[r2SCAN+rVV10 with HSE06 band edges] cubic BaSe (100)/TiO₂ (112) [I4₁/amd] heterojunction: valence band discontinuity ΔE_v (positive if higher in the film) = 2.58 eV, conduction band discontinuity ΔE_c (positive if higher in the film) = 1.65 eV
[r2SCAN] CuGePSe (space group Pca2₁): magnetization M = 0.0 μ_B/atom